Calculated properties

When the reaction O-[C3H9Si]* + Si(OH)(OtBu)3 → O-Si(OtBu)3* + [C3H9Si]OH (Si(OH)(OtBu)3 = tris(tert-butoxy)(hydroxy)silane) at a full inhibitor layer of (dimethylamino)trimethylsilane (bound by SiMe3(NMe2) + H* → SiC3H9* + C2H7N; 2.8 per nm²) on amorphous SiO2 with 4.1 OH per nm² (1.45 nm² cell) is calculated with optB88-vdW//r2SCAN+rVV10 (remark: not checked against measurements; from a constrained structure, not a true saddle; one patch of a glass that a learned potential made; the slab has a lower form), the transition-state energy (relative to the separated reactants) is 2.47 eV and the activation barrier (from the adsorbed state) is 3.51 eV.
When dicarbonyl(methylcyclopentadienyl)(nitrosyl)molybdenum adsorbed on a full inhibitor layer of butanethiol (bound by BuSH → C4H9S* + ½ H2; 6.1 per nm²), less one molecule per cell, on clean W(110) (1.48 nm² cell) is calculated with transition-state theory on optB88-vdW//r2SCAN+rVV10 (remark: not checked against measurements; it binds more strongly between the inhibitors; the reference layer relaxed to a lower form; with estimated vibrations), the Arrhenius activation energy of molecular desorption (250 °C) is 0.73 eV, the log10 of the rate constant of molecular desorption in s⁻¹ (150 °C) is 9.2, the log10 of the rate constant of molecular desorption in s⁻¹ (250 °C) is 10.9 and the log10 of the rate constant of molecular desorption in s⁻¹ (350 °C) is 12.0.
When the reaction C4H7O* + H2 → butanal + H* at a full inhibitor layer of butanal (bound by butanal → C4H7O* + ½ H2; 5.6 per nm²) on bare TiN(100) (1.78 nm² cell, gas at 10 Pa) is calculated with transition-state theory on optB88-vdW//r2SCAN+rVV10 (remark: r2SCAN+rVV10 missed its lab check on layers' densities and losses; the loss may only thin the layer), the log10 of the net rate per site in s⁻¹, ignoring competing reactions (150 °C) is -12.4, the log10 of the net rate per site in s⁻¹, ignoring competing reactions (250 °C) is -8.3, the log10 of the net rate per site in s⁻¹, ignoring competing reactions (350 °C) is -5.7 and the log10 of the net rate per site in s⁻¹, ignoring competing reactions (450 °C) is -3.8.
We ran transition-state theory on optB88-vdW//r2SCAN+rVV10 on the reaction C3H8N* + H2O → NMe3 + OH* at a full inhibitor layer of trimethylamine (bound by NMe3 → C3H8N* + ½ H2; 3.2 per nm²) on clean Ru(0001) (1.57 nm² cell, gas at 10 Pa) (remark: r2SCAN+rVV10 missed its lab check on layers' densities and losses) and found that its log10 of the reverse rate constant in s⁻¹ (250 °C) is 4.6, its Arrhenius activation energy of desorption of the gaseous product (250 °C) is 0.76 eV, its log10 of the rate constant of desorption of the gaseous product in s⁻¹ (250 °C) is 10.1 and its log10 of the reaction probability per collision (250 °C) is -7.0.
We ran ωB97M-V//r2SCAN+rVV10 on the reaction O-H* + Hf(MeCp)2Me(OMe) → O-Hf(MeCp)2(OMe)* + CH4 (Hf(MeCp)2Me(OMe) = methoxo(methyl)bis(methylcyclopentadienyl)hafnium) at a full inhibitor layer of ethanol (bound by EtOH + OH* → C2H5O* + H2O; 5.9 per nm²) on amorphous HfO2 with 6.7 OH per 100 Å² of surface (1.19 nm² cell) (remark: not checked against measurements; a surface atom is drawn up, over an unknown barrier; one patch of a glass that a learned potential made) and found that its reaction energy (from the separated reactants to the adsorbed products) is -0.17 eV and its reaction energy (from the separated reactants to the separated products) is 0.06 eV.
We ran transition-state theory on rev-vdW-DF2//r2SCAN+rVV10 on the reaction Ru(acac)2(CO)2 → Ru(acac)(CO)2* + acac* (Ru(acac)2(CO)2 = bis(acetylacetonato)dicarbonylruthenium) at a full inhibitor layer of aniline (bound by aniline → C6H6N* + ½ H2; 5.4 per nm²), less one molecule per cell, on clean Cu(111) (1.48 nm² cell, gas at 10 Pa) (remark: not checked against measurements; a higher saddle may lie on the way; a product has no bond to the surface, and might desorb; a surface atom is drawn up, over an unknown barrier; an unconfirmed saddle; the inhibitors move aside, over an unknown barrier; the product can fall back, so it assumes a further step that takes 1 s; with estimated vibrations) and found that its log10 of the net rate per site in s⁻¹, ignoring competing reactions (150 °C) is -31.7, its log10 of the net rate per site in s⁻¹, ignoring competing reactions (250 °C) is -28.3 and its log10 of the net rate per site in s⁻¹, ignoring competing reactions (350 °C) is -26.0.